- an O vacancy with 2 N in place of 2 O beside it near the interface of amorphous HfO2 on amorphous In2O3, 5.4 Å into the amorphous HfO2 from interface 1: HSE06 (remark: one site in one model; one charge is only metastable; a nearby site is lower; a lower state of another sort isn't counted; includes a wider rearrangement of the stack; this method missed its lab check) +3/+2 trap level above the valence band edge of amorphous In$_2$O$_3$ 2.60 eV, +2/+1 trap level above the valence band edge of amorphous In$_2$O$_3$ 4.18 eV, +2/0 trap level above the valence band edge of amorphous In$_2$O$_3$ 2.81 eV